Calculated properties

Within DFT-PBE, cubic TmPdPtSn (No. 216) is found to have a bulk modulus of 121 GPa.